Simulation summary

We ran transition-state theory on rev-vdW-DF2//r2SCAN+rVV10 (no better than guessing on published processes) on the initial uptake of MoCl5 after the inhibitor acetylacetone (enol) (100 Pa; a layer with a one-molecule gap in each cell wherever it stays) on bare C54-TiSi2(001) versus amorphous SiO2 with 4.1 OH per nm² (precursor at 10 Pa) (remark: this method missed its lab check on sticking probabilities; first steps on ideal surfaces, not a film's selectivity; one patch of a glass that a learned potential made; the slab has a lower form; this approach missed its lab check on selectivity; uptake on SiO2 may be too low; uptake on TiSi2(001) may be too high) and found that its log₁₀ of the uptake-rate ratio of TiSi2(001) to SiO2 at 250 °C is 2.0, its log₁₀ of the uptake-rate ratio of TiSi2(001) to SiO2 at 400 °C is 2.5 and its log₁₀ of the uptake-rate ratio of TiSi2(001) to SiO2 at 550 °C is 2.8.